DFT results

HSE06 run on Pb3MgSe2Te2 (R3m), (10-10) plane strained biaxially by +1% finished: calculated bandgap energy = 0.9 eV
PBEsol run on Na2GeMoN4 (I-4) finished: direction-averaged hole mass m_h (harmonic mean) = 1.895 m₀, Hill shear modulus = 39.87 GPa, polycrystalline Young's modulus (Hill) = 101.9 GPa, c11 = 137.1 GPa, c12 = 35.69 GPa
LDA run on Ca2AuN (R-3m) (remark: doubtful) finished: m_e* = 0.15 m₀
LDA run on Ba2IrBiO6 (P-1) finished: total magnetic moment per atom = 0.2 μB per atom
LDA run on B2 VRu (Pm-3m) finished: N(E) within ~0.2 eV of E_F = 1.555 states/eV per atom, avg. Fermi velocity v_F = 3.135 10⁵ m/s
evGW0@r²SCAN run on RbNaMgO2 (C2/c) finished: calculated bandgap energy = 5.4 eV
r²SCAN run on CoPdNi4 (Cmmm), +1.5% biaxial strain in the (001) plane finished: lattice constant a = 3.637 Å, b-axis length = 10.82 Å, length of lattice vector c = 3.503 Å, crystal density = 9.638 g cm⁻³, nearest-neighbor distance averaged over all atoms = 2.468 Å, shortest center-to-vertex distance in the Co coordination polyhedron = 2.525 Å
r²SCAN+rVV10 run on FeRhCoSi (F-43m), uniaxial [001] strain of +2% finished: total magnetic moment per atom = 1.4 μB per atom
r²SCAN run on Li2HgPbO4 (I-42m) (remark: doubtful: it relaxed to a cell whose proportions differ from the given one's by over 8%) finished: volume = 13 Å³/atom
MS2 run on Fe5Pb (P-3m1) finished: N(E) within ~0.2 eV of E_F = 0.606 states/eV per atom, spin polarization near the Fermi level = -30.63 %, maximum local spin moment = 2.702 μ_B
GFN1-xTB (tight binding) run on GaAlAs2 (P3m1), (0001) plane strained biaxially by +0.5% finished: volume = 23 Å³/atom
PBEsol run on RbNaMgSe2 (I-4m2) finished: lowest zone-center optical phonon frequency (negative if imaginary) = 39.69 cm^-1, average electronic part of the relative permittivity = 4.341, orientationally averaged refractive index in the long-wavelength limit = 2.083, Δn (n_e − n_o) = -0.067
LDA run on Mg2ZrTiO6 (C2/m) (remark: doubtful) finished: m_e* = 0.92 m₀
LDA run on CuAgAl2C2O2Cl8 (P1) finished: calculated bandgap energy = 3.5 eV
B3LYP run on InGa5P6 (P3m1) finished: calculated bandgap energy = 2.2 eV
SevenNet-l3i5 (machine-learned potential) run on CuAl2-type Ta2Ni (I4/mcm), (100) plane strained biaxially by -1% finished: lowest zone-center optical phonon frequency (negative if imaginary) = 85.89 cm^-1
r²SCAN+SOC run on HfZrTiSe6 (P312) (remark: doubtful: it includes the strain energy of another functional's geometry) finished: formation enthalpy = -1.5 eV/atom
r²SCAN run on TiMnCoSn (F-43m), +3% biaxial strain in (001), no Poisson relaxation finished: energy difference ΔE with respect to the unstrained lattice = 32.78 meV/atom, direction-averaged in-plane stress σ_ip (positive for tension) = 11.93 GPa
r²SCAN run on Cd2Sn2SeTe3 (R3m) finished: volume = 29 Å³/atom
HSE06 run on Sr2ScLaIr (P4/mmm) (remark: without LO-TO splitting) finished: ω_max(Γ) = 163 cm^-1
HSE06 run on NbRu2 (Fd-3m) finished: ν_VRH = 0.339, aggregate compressional wave velocity V_P = 6.322 km s⁻¹, polycrystalline shear wave velocity = 3.124 km s⁻¹, θ_D from the mean sound velocity = 422.3 K
PBE0 run on InAl3P2As2 (P3m1) finished: calculated direct gap E_g,dir = 3.097 eV
r²SCAN+rVV10 run on Ga2Al3P5 (R3m), under 2 GPa finished: calculated direct gap E_g,dir = 2.451 eV
PET-MAD-S 1.6 (machine-learned potential) run on KBa2O6At (R-3) finished: lowest zone-center optical phonon frequency (negative if imaginary) = 47.31 cm^-1